DFT results

With DFT-PBE, we obtain for hafnium at the yttrium position in AlB2-type yttrium disilicide (site fraction 1/12) a density of states within about 0.4 eV of the Fermi level of 0.514 states/eV per atom. Calculations on Y3SbP2 [No. 71] with r²SCAN+rVV10 yield a theoretical band gap of 0.00 eV. Calculations on W2MoS3Se3 [No. 8] with GLLB-SC (remark: doubtful) yield a mean electron mass of 0.57 m_e. Calculations on the (11-20) HfZrN2 surface [No. 187] (6.3 Å thick layer) with revPBE (remark: doubtful: it includes the strain energy of another functional's geometry) yield a surface energy of 2.46 J/m2.